DFT results

[PBE linear response, Monte Carlo] GaGeMn2Ni4 (R-3m), transition: Curie: Curie temperature from linear-response exchange parameters = 425 K
[PBE+U linear response, Monte Carlo] CuF6NaNi (R3), transition: Curie: Curie temperature from linear-response exchange parameters = 544 K
[PBE linear response, Monte Carlo] Fe2RuV (F-43m), transition: Curie: Curie temperature from linear-response exchange parameters = 925 K
[r²SCAN linear response, Monte Carlo] Co2CsO6 (Fd-3m), transition: Curie: Curie temperature from linear-response exchange parameters = 374 K
[r²SCAN+U linear response, Monte Carlo] Mn ferrite (Imma), transition: Curie: Curie temperature from linear-response exchange parameters = 687 K; vs measured: MnFe2O4 (spinel, Fd-3m): Curie temperature = 603 K (bulk)
[PBE linear response, Monte Carlo] NbFe4Al8 (I4/mmm), transition: Curie: Curie temperature from linear-response exchange parameters = 161 K
[r²SCAN linear response, Monte Carlo] Sr2ReTcO6 (I4/m), transition: Curie: Curie temperature from linear-response exchange parameters = 961 K
[r²SCAN+U linear response, Monte Carlo] Fe4O12Sm3Th (P1), transition: Curie: Curie temperature from linear-response exchange parameters = 428 K